Computed values

When Ca₂N (dicalcium nitride) (No. 166) (at p = 3 GPa) is calculated with LDA, the average DOS within approximately ±0.2 eV of the Fermi level is 0.324 states/eV per atom and the mean Fermi velocity ⟨vF⟩ is 4.268 10⁵ m/s. When NbVC (No. 156) (+3% isotropic strain within the (112̄0) plane) is calculated with r2SCAN, the average DOS within approximately ±0.2 eV of the Fermi level is 0.384 states/eV per atom. We ran PBEsol on In3Al2NSb4 (R3m) and found that its average DOS within approximately ±0.2 eV of the Fermi level is 0.180 states/eV per atom. We ran r2SCAN on Co₂Cu₂AlGaAs₂ (No. 6) (+1.2% isotropic strain within the (100) plane) and found that its average DOS within approximately ±0.2 eV of the Fermi level is 0.387 states/eV per atom. When SbTaAs₂F₂ (No. 187) is calculated with PBE+D3(BJ), the average DOS within approximately ±0.2 eV of the Fermi level is 0.275 states/eV per atom. When B2 SiRu (using the AlRu cell parameters) is calculated with PBEsol (remark: doubtful), the average DOS within approximately ±0.2 eV of the Fermi level is 0.124 states/eV per atom. We ran PBEsol on NdLa (R-3m) (-0.75% biaxial strain in the (0001) plane) and found that its average DOS within approximately ±0.2 eV of the Fermi level is 7.721 states/eV per atom, its mean Fermi velocity ⟨vF⟩ is 0.708 10⁵ m/s, its spin polarisation of the electronic states near the Fermi level is 82.81 % and its maximum atom-resolved spin moment is 3.515 Bohr magnetons. We ran r2SCAN on germanium-IV and found that its average DOS within approximately ±0.2 eV of the Fermi level is 0.152 states/eV per atom. We ran PBE on BiSbN2Cl2 (Cmmm) (at 1.5 GPa) (remark: doubtful) and found that its average DOS within approximately ±0.2 eV of the Fermi level is 0.265 states/eV per atom. When V2N (R-3m) is calculated with PBE, the average DOS within approximately ±0.2 eV of the Fermi level is 0.811 states/eV per atom and the mean Fermi velocity ⟨vF⟩ is 2.998 10⁵ m/s. When α-tin is calculated with vdW-DF2 (remark: doubtful), the average DOS within approximately ±0.2 eV of the Fermi level is 0.176 states/eV per atom. When Nb₂Si (No. 225) is calculated with PBE, the average DOS within approximately ±0.2 eV of the Fermi level is 0.764 states/eV per atom, the mean Fermi velocity ⟨vF⟩ is 5.080 10⁵ m/s, the Voigt–Reuss–Hill shear modulus is 23.26 GPa and the polycrystalline Young's modulus (Hill) is 66.47 GPa. When CuNiSn₂ (No. 164) is calculated with vdW-DF, the average DOS within approximately ±0.2 eV of the Fermi level is 0.465 states/eV per atom and the mean Fermi velocity ⟨vF⟩ is 7.657 10⁵ m/s. When Re₃Ga (No. 63) (at p = 6 GPa) is calculated with PBEsol, the average DOS within approximately ±0.2 eV of the Fermi level is 0.566 states/eV per atom. We ran PBE on Pt₆GeSi₂ (No. 189) and found that its average DOS within approximately ±0.2 eV of the Fermi level is 0.223 states/eV per atom. We ran r2SCAN on HfNbC₂ (No. 123) and found that its average DOS within approximately ±0.2 eV of the Fermi level is 0.284 states/eV per atom, its mean Fermi velocity ⟨vF⟩ is 7.458 10⁵ m/s, its Voigt–Reuss–Hill shear modulus is 203.9 GPa, its polycrystalline Young's modulus (Hill) is 493.0 GPa, its C11 is 543.9 GPa and its C12 is 170.4 GPa. We ran RPBE on MnFeNi₂ (No. 47) and found that its average DOS within approximately ±0.2 eV of the Fermi level is 0.813 states/eV per atom, its spin polarisation of the electronic states near the Fermi level is -47.98 % and its maximum atom-resolved spin moment is 3.283 Bohr magnetons. When a sheet of HfSnS₂Te₂ (uniaxial strain of +3% in the sheet plane, transverse to the shortest primitive vector, no Poisson relaxation) is calculated with PBEsol, the average DOS within approximately ±0.2 eV of the Fermi level is 0.263 states/eV per atom and the 2D uniaxial stress σ (positive in tension) is 1.400 N/m. When BaCuZrO₄ (No. 107) (at p = 8 GPa) is calculated with PBE (remark: doubtful), the average DOS within approximately ±0.2 eV of the Fermi level is 0.093 states/eV per atom. We ran r2SCAN on Sr₂RuNbO₆ (No. 87) and found that its average DOS within approximately ±0.2 eV of the Fermi level is 0.292 states/eV per atom, its spin polarisation of the electronic states near the Fermi level is -99.65 % and its maximum atom-resolved spin moment is 0.802 Bohr magnetons. We ran PBE on EuFe₂PAs (No. 107) (under uniaxial strain of -0.8% in the [100] direction) (remark: doubtful) and found that its average DOS within approximately ±0.2 eV of the Fermi level is 0.876 states/eV per atom and its spin polarisation of the electronic states near the Fermi level is 40.29 %. We ran vdW-DF on Hf₂CSi (No. 59) and found that its average DOS within approximately ±0.2 eV of the Fermi level is 0.262 states/eV per atom. When LaNiAl₂ (No. 65) (+1.5% isotropic strain within the (001) plane) is calculated with LAK, the average DOS within approximately ±0.2 eV of the Fermi level is 0.679 states/eV per atom. When a sheet of NbMo₂S₃Se₃ is calculated with GFN1-xTB (tight binding), the average DOS within approximately ±0.2 eV of the Fermi level is 0.731 states/eV per atom.